Calculated properties

formula & symmetry & functional & remark & average volume per atom [Å3/atom] \\
\hline
Co$_{3}$Cr & #221 & DFT-r2SCAN & - & 10.2 \\
Bi$_{2}$Ba$_{2}$O$_{5}$ & #123 & DFT-PBEsol & - & 17.8 \\
La$_{3}$Te$_{2}$S & #164 & SCAN+rVV10 & - & 30.7 \\
Zn$_{2}$Ag$_{4}$CaSr$_{5}$ & #12 & DFT-r2SCAN & - & 28.7 \\
Bi$_{3}$Sn$_{2}$Zn$_{2}$As & #5 & DFT-r2SCAN & - & 32.1 \\
In2Al4P5As & P3m1 & DFT-PBEsol & - & 22.4 \\
Ti2Al3Ag3 & Pm & DFT-PBEsol & doubtful: the cells may differ in a second way, such as a distortion that only some of them made, so their differences needn't come from the stated change & 16.1 \\
Zr2SnS2Se4 & P3m1 & DFT (LDA) & - & 23.1 \\